Relaxed structures from a DFT study of these cases:
- bulk wurtzite ZnO; stress-free
- bulk rock-salt ZrN; stress-free
- a shorted capacitor of wurtzite ZnO (0001) between Zr-ended ZrN(111) electrodes; 8 cation planes thick, rock-salt ZrN strained to fit the film, single domain

They can include metastable forms, forms that only their symmetry keeps from distorting, and reference structures, such as a clean host or a free molecule. Many lattices were held, and may come from another functional. Learned potentials proposed many of the starting structures, and made any amorphous part.

A periodic stack of film and electrode (3 N, 8 O, 8 Zn and 4 Zr atoms), relaxed in r2SCAN+rVV10 with its third lattice vector free:
23
Lattice="3.2273 0 0 -1.6136 2.7949 0 -1.6188 0.959 32.6267" pbc="T T T"
O -0.098 0.295 1.951
Zn 1.516 1.227 2.562
O 1.53 1.222 4.535
Zn -0.083 0.29 5.157
O -0.084 0.295 7.132
Zn 1.529 1.227 7.754
O 1.539 1.224 9.729
Zn -1.687 3.086 10.35
O -1.694 3.09 12.327
Zn 1.534 1.226 12.948
O 1.521 1.228 14.919
Zn -1.707 3.092 15.653
Zn -0.058 2.171 17.606
O -0.087 2.163 19.618
Zr -1.701 3.091 20.776
N 1.53 1.228 22.016
Zr -0.09 2.168 23.365
N -1.695 3.096 24.706
Zr 1.544 1.225 26.015
N -0.081 2.164 27.4
Zr -1.698 3.103 28.696
O 1.536 1.231 29.671
Zn -1.715 1.247 32.574
